compound, system, theory, remark, "infrared intensity (per cell, field normal to the surface) [km/mol]"
α-cristobalite SiO2(101) with 4.9 single silanols per nm², "band of the bend of SiH bonded to two N and O (the higher in wavenumber of 2 such; one mode per cell) at the reacting site after the step Hf-O-H* + SiH(NMe2)3 → Hf-O-SiH(NMe2)2* + HNMe2 (earlier: HfCl4 binds at O-H and loses Cl as HCl, then H2O replaces the grafted group's Cl with OH, releasing HCl (three times)), 1.6 nm² cell", r²SCAN+rVV10, not checked against measurements; the product may have lower forms, 22